{"compound": "intermetallic UMn2Sn2", "space_group": "I4/mmm", "method": "HSE06", "remark": "not the ground state; doubtful: the average over energy may be far from the value at the Fermi level itself, and can even change the other way", "density of states N(E) averaged over approximately EF ± 0.2 eV [states/eV per atom]": 0.320}
{"compound": "Cs2CuNiCl6", "space_group": "P-3m1", "system": "on the lattice of Rb2CuNiCl6", "method": "TM", "density of states N(E) averaged over approximately EF ± 0.2 eV [states/eV per atom]": 0.491, "DOS spin polarization near EF [%]": -99.01, "largest local spin magnetic moment μ_spin [μB]": 1.531}
{"compound": "PdCo3SiGe3", "space_group": "Cm", "system": "-0.8% biaxial strain in the (100) plane", "method": "PBEsol", "density of states N(E) averaged over approximately EF ± 0.2 eV [states/eV per atom]": 0.531, "ΔE vs. the undeformed cell [meV/atom]": 1.083, "⟨σ∥⟩ (tension positive) [GPa]": -1.727}
{"compound": "molybdenum titanium selenide MoTiSe4", "space_group": "C2/m", "method": "r²SCAN+rVV10", "density of states N(E) averaged over approximately EF ± 0.2 eV [states/eV per atom]": 0.580}
{"compound": "scandium tin selenide Sc4SnSe3", "space_group": "Cmmm", "system": "on the lattice of Sc4GeSe3", "method": "r2SCAN", "density of states N(E) averaged over approximately EF ± 0.2 eV [states/eV per atom]": 0.420, "isotropic shear modulus μ (Hill approximation) [GPa]": 53.83, "VRH Young's modulus [GPa]": 136.2, "isotropic Poisson ratio (VRH)": 0.265, "aggregate compressional wave velocity VP [km s⁻¹]": 5.588, "transverse wave speed cT in a polycrystalline solid [km s⁻¹]": 3.161}
{"compound": "vanadium germanide VGe2", "space_group": "P6_222", "system": "-1% biaxial strain in the (0001) plane", "method": "PBEsol", "remark": "doubtful: the average over energy may be far from the value at the Fermi level itself, and can even change the other way", "density of states N(E) averaged over approximately EF ± 0.2 eV [states/eV per atom]": 0.637}
{"compound": "NiCo3Ge3Si", "space_group": "R3", "system": "-2.4% biaxial strain in the (10-10) plane", "method": "HSE12s", "density of states N(E) averaged over approximately EF ± 0.2 eV [states/eV per atom]": 0.257, "ΔE vs. the undeformed cell [meV/atom]": 15.40, "⟨σ∥⟩ (tension positive) [GPa]": -9.304}
{"compound": "Cu3AsS3Se", "space_group": "Cm", "system": "-0.75% biaxial strain in the (010) plane", "method": "MS-PBEl", "density of states N(E) averaged over approximately EF ± 0.2 eV [states/eV per atom]": 0.103}
{"compound": "intermetallic Ca4Ni4AlCd", "space_group": "Pmmm", "method": "AM05", "remark": "doubtful", "density of states N(E) averaged over approximately EF ± 0.2 eV [states/eV per atom]": 0.489}
{"compound": "niobium molybdenum sulfide NbMoS4", "space_group": "R3m", "system": "at 4.5 GPa", "method": "OFR2", "remark": "doubtful: the average over energy may be far from the value at the Fermi level itself, and can even change the other way", "density of states N(E) averaged over approximately EF ± 0.2 eV [states/eV per atom]": 0.428}
{"compound": "ZrNbCN", "space_group": "Pmma", "method": "HISS", "density of states N(E) averaged over approximately EF ± 0.2 eV [states/eV per atom]": 0.155}
{"compound": "SbGaSeTe2", "space_group": "R3m", "method": "rev-vdW-DF2", "density of states N(E) averaged over approximately EF ± 0.2 eV [states/eV per atom]": 0.186}
{"compound": "titanium iron rhodium germanide TiFeRhGe", "space_group": "F-43m", "method": "WC", "density of states N(E) averaged over approximately EF ± 0.2 eV [states/eV per atom]": 0.550, "Fermi velocity averaged over the Fermi surface [10⁵ m/s]": 2.109, "DOS spin polarization near EF [%]": 97.07, "largest local spin magnetic moment μ_spin [μB]": 0.974}
{"compound": "intermetallic Hf7Mo", "space_group": "I4/mmm", "system": "on the lattice of Ta7Mo", "method": "r2SCAN", "density of states N(E) averaged over approximately EF ± 0.2 eV [states/eV per atom]": 1.203}
{"compound": "intermetallic AuAg4Zn4", "space_group": "I4/mmm", "method": "HSE06", "density of states N(E) averaged over approximately EF ± 0.2 eV [states/eV per atom]": 0.252}
{"compound": "intermetallic FePt2Ni", "space_group": "P4/mmm", "system": "+0.75% biaxial strain in the (001) plane", "method": "LDA", "density of states N(E) averaged over approximately EF ± 0.2 eV [states/eV per atom]": 0.947, "Fermi velocity averaged over the Fermi surface [10⁵ m/s]": 3.004, "DOS spin polarization near EF [%]": -55.64, "largest local spin magnetic moment μ_spin [μB]": 3.068}